Simulation summary

1. trigonal Ga2AsSb (P3m1, no. 156): DFT (PBEsol) mean atomic volume 26 A^3/atom
2. monoclinic SnPbBr2I2 (Pm, no. 6), +1.6% biaxial strain in the (001) plane: rev-vdW-DF2 mean atomic volume 39 A^3/atom